DFT results

With GGA-PBEsol, we obtain for a neutral Sr vacancy in SrMg8Zn4 (I4/mmm) (52-atom cell) a density of states within about 0.4 eV of the Fermi energy of 0.410 states/eV per atom.

Calculations on K2Na2PdPtAs4 (C2/m) with r²SCAN yield an energy of mixing ΔE_mix (reference states: KNaPdAs2 and KNaPtAs2, both in space group Cmcm) of -3.147 meV/atom.

Calculations on the (010) monoclinic Y5ScN6 surface (No. 12) (15.3 Å slab) with r²SCAN+rVV10 yield a γ_surf of 2.55 J m-2.

With GGA-PBEsol, we obtain for a neutral Sc-on-Ru antisite in rhombohedral Sc2Ru3Co (No. 166) (pure-element reservoirs, 24-atom supercell) a defect formation enthalpy ΔHf of 0.24 eV.